Computed values

- Si2N2O (disilicon dinitride oxide) in Cmc21, O-site vacancy, charge 0, atom: Si with 3 N at 1.75 to 1.76 Å, 1.4 Å from the defect: PBEsol ΔSCF on r²SCAN geometries (remark: such values missed their lab check; the frozen core may make Si's shifts 10 to 20% too large) core-level Si 2p binding-energy shift (relative to the perfect crystal) -0.39 eV